VW3N4 (space group P-6m2) was studied in PBE, where its electronic DOS in a window of about ±0.2 eV centered on the Fermi energy equals 0.426 states/eV per atom.
CsCl-type AuZn (-0.5% [111] uniaxial strain) was studied in PBE, where its electronic DOS in a window of about ±0.2 eV centered on the Fermi energy equals 0.236 states/eV per atom, its average electron speed at the Fermi level equals 15.42 10⁵ m/s, its Drude plasma energy ħω_p averaged over directions equals 9.452 eV, its ħω_p,ab equals 9.408 eV, its bare c-axis plasma frequency ω_p,c equals 9.538 eV and its directionally averaged resistivity–mean free path product equals 8.377 10⁻¹⁶ Ω m².
Pt2Si (space group I4/mmm) (-1.5% biaxial strain in the (001) plane) was studied in PW91, where its electronic DOS in a window of about ±0.2 eV centered on the Fermi energy equals 0.235 states/eV per atom and its average electron speed at the Fermi level equals 11.20 10⁵ m/s.
MgZnSn (space group F-43m) was studied in TPSS, where its electronic DOS in a window of about ±0.2 eV centered on the Fermi energy equals 0.243 states/eV per atom and its average electron speed at the Fermi level equals 9.063 10⁵ m/s.